Compound	Case	Functional	Remark	Reaction barrier measured from the adsorbed reactant [eV]
reaction HCOOH* → HCO* + OH* on Ru(0001) precovered with 1.9 (MeCp) per nm²	1.59 nm² cell	optB88-vdW//rev-vdW-DF2	the same calculation in rev-vdW-DF2 missed its lab check on clean surfaces' barriers	0.28
reaction Mo(CH2CHCH2)Cp(CO)2* → Mo(CH2CHCH2)(CO)2* + (Cp)* on Mo(321) precovered with 10.8 NH per nm²	1.67 nm² cell	optB88-vdW//rev-vdW-DF2	the same calculation in rev-vdW-DF2 missed its lab check on clean surfaces' barriers; an adsorbed state may be short-lived; it may split as it lands; the path may rise further; only an estimate, as no saddle converged	1.88
the reaction Rh(EtCp)(cod)* → Rh(EtCp)* + cod* on Rh(211)	cod: 1,5-cyclooctadiene	rev-vdW-DF2	this method missed its lab check; an adsorbate's ring lies on the surface, and has nearly left its metal; the barrier may be far too high, as the path may not begin at the reactant's lowest pose; DFT didn't follow the whole path	0.43